{"compound": "bixbyite indium sesquioxide", "space_group": "Ia-3, cubic", "system": "Zr atom occupying an In lattice site adjacent to the In vacancy, charge -1, spin 1/2, on the In site with 6 O at a mean 2.18 Å and the In site with 6 O at a mean 2.19 Å, about C1 symmetry, nucleus: O with 4 In at 2.16 to 2.22 Å, 2.66 Å from the atom with the most spin", "method": "DD-PBE0 on HSE06 geometries", "remark": "this charge is never the stable one", "isotropic ¹⁷O hyperfine coupling a [MHz]": -6.21, "axial ¹⁷O hyperfine coupling b (A∥ = a + 2b) [MHz]": -10.5, "net spin on the atom (in its Voronoi cell) [electrons]": 0.057}
{"compound": "gas-phase dissociative electron attachment e⁻ + FeCpMe(CO)2 → FeMe(CO)2⁻ + Cp", "method": "B2GP-PLYP-D3(BJ)//ωB97X-D3(BJ)", "remark": "not checked against measurements; the double hybrid and the other functionals disagree", "thermochemical threshold energy at 0 K [eV]": 3.21}
{"compound": "amorphous InGaZnO4 surface carrying 6.9 × 10¹⁴ OH/cm²", "system": "band of the bend of OH bonded to Ga and In (the highest in wavenumber of 3 such; 2 modes per cell) at the reacting site after the step O-H* + MoO2Cl2 → O-MoO2Cl* + HCl, A_cell = 1.2 nm²", "method": "r²SCAN+rVV10", "remark": "such values missed their lab check in r2SCAN+rVV10; one small patch, and a learned potential made the glass; the product may have lower forms", "harmonic wavenumber (intensity-weighted mean) [cm-1]": 1098, "harmonic wavenumber with D in place of H [cm-1]": 807}
{"compound": "an O vacancy near the interface of amorphous Al2O3 on amorphous InGa3Zn2O8", "system": "2.3 Å into the amorphous InGa3Zn2O8 from interface 2, total charge 0, reaction: the O vacancy + H2 → 2 H on its cations", "method": "HISS", "remark": "one path at one site in one model; only one step of a longer route, starting from an intermediate; not checked against measurements", "energy of the initial state relative to the neutral site alone and H2 in the gas [eV]": 0.97, "energy of the transition state relative to the neutral site alone and H2 in the gas [eV]": 1.51}
{"compound": "Re diffusion along the coincidence interface of Ir(111) with Ti-terminated TiN(111)", "system": "matched at 16:13 surface cells, rotated by 13.9°, TiN strained by 0.8% and 0.8%", "method": "DFT (PBEsol)", "remark": "the same calculation in r2SCAN missed its lab check; an idealized interface; metastable, as the host can rebuild around the defect; not relaxed in its magnetic state", "segregation energy from its most stable site in bulk Ir (negative if bound) [eV]": 0.15}
{"compound": "A-type lanthanum(III) oxide", "system": "C atom occupying an O lattice site, spin magnetic moments of 1 and 0 μB in charge states +5 and +4, respectively, metastable in charge state +5", "method": "HSE06 hybrid DFT", "remark": "it has rearranged away from the named sites; one charge is never the lowest (negative U); an unsure charge correction; from an extrapolated curve; such values missed their lab check", "relaxation energy (charge +5, from the geometry of charge +4) [eV]": 1.32, "Huang Rhys factor (charge +5, from the geometry of charge +4)": 45}
{"compound": "gaseous SiBr3F", "method": "ωB97X-D3(BJ)", "dipole moment [D]": 0.64}
{"compound": "cubic Y2O3", "space_group": "Ia-3", "system": "Zr on Y's site next to a vacancy of O, charge 0, spin 1/2, on the Y site with 6 O at a mean 2.28 Å, about C1 symmetry, nucleus: Zr with 5 O at 2.08 to 2.32 Å, part of the defect and with the most spin", "method": "PBEsol on HSE06 geometries", "remark": "the isotropic part lacks core polarization", "axial ⁹¹Zr hyperfine coupling b (A∥ = a + 2b) [MHz]": -6.68}
{"compound": "bare (10-10)-oriented β-Si3N4 surface", "system": "O atom (bonded to 2 O) of intact adsorbed O3, adsorbed at an areal density of 0.76/nm²", "method": "PBEsol ΔSCF on r²SCAN+rVV10 geometries", "remark": "its lab check passed, but had no case like this; a bond of the surface opens; less sure, as electrons probably drifted into a level that the hole pulls down", "core-level O 1s binding energy (from the vacuum level of the adsorbate-free surface, calibrated to one measured line) [eV]": 540.43}
{"compound": "HfZrO4", "space_group": "Pc", "system": "Ga on Hf's site next to N on O's site, polar orthorhombic phase, Hf and Zr in alternate (001) planes, charge +1, spin 1/2, on the O site with 2 Hf and 1 Zr at a mean 2.11 Å, about C1 symmetry, nucleus: Hf with 7 O at 2.08 to 2.30 Å, 3.07 Å from the atom with the most spin", "method": "r²SCAN on HSE06 geometries", "remark": "the isotropic part lacks core polarization", "isotropic ¹⁷⁷Hf hyperfine coupling a [MHz]": 23.3, "axial ¹⁷⁷Hf hyperfine coupling b (A∥ = a + 2b) [MHz]": 2.11}
{"compound": "amorphous Ga-Zn mixed oxide with a molar Ga-to-Zn ratio of 2:1", "system": "Ga atom (neighbours O at 1.87, 1.91, 1.93, 1.93 and 2.07 Å; nearest metal Ga at 2.99 Å; 5.38 Å from the defect) at an O vacancy holding one H (charge 0; as H on metal; the missing O was bonded to 2 Ga and 1 Zn; nearest metals Zn at 1.7 Å, Ga at 1.8 Å, Ga at 2.2 Å, Zn at 3.8 Å and Zn at 3.8 Å)", "method": "LAK on r²SCAN geometries", "remark": "not checked against measurements; a learned potential made the glass; the structure isn't a minimum in HSE06; it may ionize in a larger cell; the isotropic part lacks core polarization; this form is never the stable one in HSE06", "isotropic ⁶⁹Ga hyperfine coupling [MHz]": 121, "principal ⁶⁹Ga hyperfine value (smallest in size) [MHz]": 119, "principal ⁶⁹Ga hyperfine value (middle in size) [MHz]": 119, "principal ⁶⁹Ga hyperfine value (largest in size) [MHz]": 126}
{"compound": "fluorinated α-Al2O3(0001), with 10.2 F per nm²", "system": "ligand transfer F* + BBr3 → Br* + BFBr2, which hands Br to a top Al atom (originally bonded to 2 O and 2 F), 1.37 nm² cell", "method": "rev-vdW-DF2//r²SCAN+rVV10", "remark": "not checked against measurements; the starting site has a lower form", "adsorption energy before reaction (negative if bound) [eV]": -0.36, "reaction energy (from the separated reactants to the separated products) [eV]": -0.44, "reaction energy (from the separated reactants to the adsorbed products, before desorption) [eV]": -0.74, "desorption energy of the gaseous product [eV]": 0.31}
{"compound": "the gas-phase protolysis Nb(CH3)3Cl2 + N2H4 → Nb(NH2NH)(CH3)2Cl2 + CH4", "method": "transition-state theory with Eckart tunneling on r²SCAN-D4//ωB97X-D3(BJ)", "remark": "the same calculation in ωB97M-V missed its lab check on rates", "log10 of the rate constant in cm³ molecule⁻¹ s⁻¹ (100 °C, high-pressure limit)": -16.6, "log10 of the rate constant in cm³ molecule⁻¹ s⁻¹ (200 °C, high-pressure limit)": -16.4, "log10 of the rate constant in cm³ molecule⁻¹ s⁻¹ (300 °C, high-pressure limit)": -16.2, "log10 of the rate constant in cm³ molecule⁻¹ s⁻¹ (400 °C, high-pressure limit)": -16.1}
{"compound": "an α-In2Se3-type monolayer of Ga2S3", "system": "at +4% biaxial strain, in a form with both metals fourfold, on the polar form's lattice", "method": "r²SCAN+rVV10", "remark": "not checked against measurements", "energy relative to the polar form [meV per 5-atom cell]": 9.77}
{"compound": "amorphous In-Ga mixed oxide with a molar In-to-Ga ratio of 1:2", "system": "O atom (bonded to 1 In and 2 Ga; 3.05 Å from the defect) at an O vacancy holding one H (charge +1; as H on metal; the missing O was bonded to 3 Ga; nearest metals Ga at 1.9 Å, Ga at 1.9 Å, Ga at 2.6 Å, In at 3.2 Å and Ga at 3.3 Å)", "method": "r2SCAN meta-GGA", "remark": "not checked against measurements; a learned potential made the glass; without the cell's charged background, about 0.2 eV higher per unit of positive charge; with the core hole its sign may differ", "initial-state O 1s binding-energy shift (relative to its element's mean in the defect-free film) [eV]": -0.08, "initial-state O 1s binding-energy shift (relative to the same atom without the defect) [eV]": -0.13}
{"compound": "AlN(0001) with F at three quarters of a monolayer relative to the top Al layer", "system": "ligand transfer F* + BCl3 → Cl* + BFCl2, which hands Cl to a top Al atom (originally bonded to 3 N and 3 F), A = 1.33 nm² per surface cell", "method": "HSE06-D3(BJ)//r²SCAN+rVV10", "remark": "r2SCAN+rVV10 missed its lab check on barriers; a higher saddle may lie on the way; the polar slab has an unscreened field", "activation barrier (from the adsorbed state) [eV]": 0.59, "transition-state energy (relative to the separated reactants) [eV]": -1.77, "reverse barrier (from the adsorbed products) [eV]": 0.73}
{"compound": "single adsorbed titanium atom on (111)-oriented iridium strained 1.5% in biaxial tension", "method": "r²SCAN+rVV10", "distance to the nearest Ir atom (at its lowest site) [Å]": 2.37, "height above the clean surface's outermost atom (at its lowest site) [Å]": 1.73, "Bader charge (at its lowest site) [e]": 1.34, "magnitude of its Hirshfeld spin moment (at its lowest site) [μB]": 0.00, "energy in the hcp hollow less that in the fcc hollow [eV]": -0.302}
{"compound": "O at an interstitial site in amorphous In-Zn oxide (In:Zn = 1:3 at. ratio)", "system": "mean of the values at the individual sites", "method": "HSE06 (relaxed in HSE06) + transition-state theory with r²SCAN prefactors", "remark": "a learned potential made the glass; not checked against measurements; it may sooner change its charge at most sites; a lower hop is often missed", "log10 of the lowest-barrier hop's rate per second (charge 0, the O-O bond passes to another pair of O, at 100 °C)": -6.0, "log10 of the lowest-barrier hop's rate per second (charge 0, the O-O bond passes to another pair of O, at 250 °C)": -0.5, "log10 of the lowest-barrier hop's rate per second (charge 0, the O-O bond passes to another pair of O, at 400 °C)": 2.6}
{"compound": "solid W(C5H8N2)(CO)5 (C5H8N2 has SMILES Cn1[c-][n+](C)cc1)", "system": "molecular crystal, space group Cc, 4 formula units per primitive cell, hypothetical packing copied from the Cr analogue", "method": "r²SCAN+rVV10//rev-vdW-DF2", "remark": "the same calculation in rev-vdW-DF2 missed its lab check on differences between like compounds; melting and decomposition are ignored", "log10 of the vapor pressure in Pa (25 °C)": -3.0, "log10 of the vapor pressure in Pa (50 °C)": -1.4, "log10 of the vapor pressure in Pa (100 °C)": 1.2, "log10 of the vapor pressure in Pa (150 °C)": 3.1, "sublimation temperature at a vapor pressure of 1 Torr [K]": 396}
{"compound": "amorphous In-Ga oxide (In:Ga = 2:1)", "system": "O atom (bonded to 2 In and 2 Ga; 2.65 Å from the defect) at interstitial H (charge -1; as H on metal; nearest metals In at 1.8 Å, Ga at 2.5 Å, Ga at 2.8 Å, Ga at 2.9 Å and Ga at 3.0 Å)", "method": "r2SCAN meta-GGA", "remark": "not checked against measurements; a learned potential made the glass; usually not the lowest form at this charge; includes a lasting rearrangement of the glass; without the cell's charged background, about 0.2 eV higher per unit of positive charge; with the core hole its sign may differ", "initial-state O 1s binding-energy shift (relative to its element's mean in the defect-free film) [eV]": 0.36, "initial-state O 1s binding-energy shift (relative to the same atom without the defect) [eV]": 0.48}
{"compound": "aqueous oxidation of the Si-H bond of Si-H on the dimer of a nine-atom cage cut from Si(100) and capped with H (a cluster model of silicon) by peracetic acid", "system": "+3 explicit H2O, 1 M etchant, 1-step oxidation", "method": "ωB97M-V/SMD//B3LYP-D4", "remark": "this method missed its lab check", "electronic energy of the transition state relative to the separated reactants (Si-O forms, H-O forms, Si-H breaks, O-O breaks and H transfer) [kJ/mol]": 81.6}
{"compound": "silicon (111) surface with one OH bonded to every outermost atom", "system": "surface O atom (bonded to H and Si, and to Zr of the adsorbate; 0.1 Å below the adsorbate-free surface's top heavy atom; one of 2 alike) beside reacted ZrCl4 (split into Cl3Zr (on O) and Cl (with no bond to the surface)), adsorbed at an areal density of 0.87/nm²", "method": "PBEsol ΔSCF on r²SCAN+rVV10 geometries", "remark": "its lab check passed, but had no case like this; an idealized termination; other products may be lower", "core-level O 1s binding energy (from the vacuum level of the adsorbate-free surface, calibrated to one measured line) [eV]": 537.24}
{"compound": "amorphous 3:2:1 indium-gallium-zinc oxide", "system": "O atom (bonded to 2 In and 1 Zn at 1.89 to 2.07 Å), defect-free quenched configuration #8", "method": "r²SCAN with semicore states", "remark": "such values missed their lab check; a learned potential made the glass", "quadrupole coupling C_Q of ¹⁷O [MHz]": 4.18}
{"compound": "cubic metallic rhodium", "space_group": "Fm-3m, cubic", "system": "solute Ru on the (111) surface, unreconstructed stepped (332) surface, 12.3 Å wide terraces, close-packed B steps with triangular microfacets, one first-layer Rh at the terrace center replaced by Ru every 8.0 Å parallel to the step", "method": "LDA on rescaled PBEsol geometries", "magnetic moment of Ru [μB]": 0.0}